| compound | functional | Ga-I distance (new bond in the first product) [Å] | Ga-I Mayer bond order (new bond in the first product) | Hirshfeld charge on the Ga in the first product [e] | H-C distance (new bond in the second product) [Å] | H-C Mayer bond order (new bond in the second product) |
|---|---|---|---|---|---|---|
| the gas-phase protolysis Ga(C2H5)I2 + HI → GaI3 + C2H6 | ωB97X-D3(BJ) | 2.44 | 1.18 | 0.32 | 1.10 | 0.98 |